antipolar o-HfO2 (Pbca) with Ce substituted at 6.25% of the cation sites, epitaxially strained to the (001) plane of the polar phase at +2% biaxial strain, in its own lowest-energy orientation, single Hf30Ce2O64 SQS by r2SCAN+rVV10 (remark: not checked against measurements) => shortest edge of the pseudocubic cell 4.944 Å, middle edge of the pseudocubic cell 5.147 Å, longest edge of the pseudocubic cell 5.357 Å
Pca2₁ ZrO2 with 6.25% Sc on cation sites, compensated by vacancies on 1.56% of O sites, fully relaxed Zr30Sc2O63 supercell, one special quasi-random structure by r2SCAN+rVV10 => effective coordination number of Sc 6.2, mean bond length of Sc 2.139 Å, effective coordination number of Zr 6.7, mean bond length of Zr 2.143 Å, effective coordination number of O 3.4, mean bond length of O 2.142 Å